| compound | space group | case | theory | remark | result | measured |
|---|---|---|---|---|---|---|
| In2GaAl3N6 | Cm | -1.2% biaxial strain in the (001) plane | PBE+D4 | doubtful | hole eff. mass (directional harmonic avg.) 1.096 m_0 | - |
| Fe2Co2Ni3 | I4mm | - | GGA-PBEsol | doubtful: it includes the strain energy of another functional's geometry | ΔHf 0.0 eV atom⁻¹ | - |
| RuRh2Al3 | Cmmm | - | GGA-PBE | - | DOS within ~0.2 eV of EF 0.219 states/eV per atom; ħω_p (directional average) 5.123 eV; ρ × λ (directional average) 15.41 10⁻¹⁶ Ω m² | - |
| Hg2Zn5S6Te | R3m | +1% biaxial strain in the (0001) plane | DFT-LDA | - | energy relative to the unstrained structure 1.502 meV/atom; mean in-plane stress σ∥ (positive = tensile) 1.096 GPa | - |
| MgCrO2 | R-3m | - | PET-OMat-S (machine-learned potential) | not the ground state; without LO-TO splitting | maximum zone-center phonon frequency (no LO-TO splitting) 507 cm-1 | - |
| Sr2ZrSnO6 | I4/m | - | GGA-PBE | doubtful | hole eff. mass (directional harmonic avg.) 2.352 m_0 | - |
| Cd2HfZrO6 | R3 | - | MACE-MPA-0 (machine-learned potential) | - | average volume per atom 14 Å^3/atom | - |
| face-centered cubic Cu | - | - | GGA-PBE | - | K0 139 GPa | bulk modulus = 131 GPa |
| chalcopyrite MgSiN2 | I-42d | - | GGA-PBEsol | - | total energy with respect to the Pna21 structure 28.40 meV/atom | - |
| GeSi4C4Sn | Imm2 | - | GGA-PBE | - | DOS within ~0.2 eV of EF 0.096 states/eV per atom | - |
| zinc-blende GaN | F-43m | (001)-plane biaxial strain: +3% | PET-MAD-S 1.6 (machine-learned potential) | - | energy relative to the unstrained structure 15.89 meV/atom; mean in-plane stress σ∥ (positive = tensile) 7.184 GPa | - |
| WAu | Pm-3m | - | r2SCAN meta-GGA | - | calculated VBM–CBM gap 0.0 eV | - |
| PdAu2Sn2Sb | P-4m2 | - | r2SCAN+rVV10 | doubtful: it includes the strain energy of another functional's geometry | ΔHf 0.0 eV atom⁻¹ | - |
| NiAs-type IrSn | - | - | GGA-PBEsol | - | density ρ 13.44 g/cm³; average nearest-neighbor distance 2.691 Å; cell parameter a 3.982 Å; cell parameter along the c axis 5.595 Å; mean bond length between the Ir site and its 8 nearest neighbours 2.718 Å | a = 3.98 Å (B8_1) |
| Pr2CoTiO6 | Fm-3m | - | PET-OMat-S (machine-learned potential) | - | lowest optical-branch frequency at the BZ center (negative for an imaginary mode) -249.5 cm-1 | - |
| PtPd4NiSi3 | Pm | - | SevenNet-0 (machine-learned potential) | doubtful: it relaxed to a cell whose proportions differ from the given one's by over 8% | lowest optical-branch frequency at the BZ center (negative for an imaginary mode) 46.60 cm-1 | - |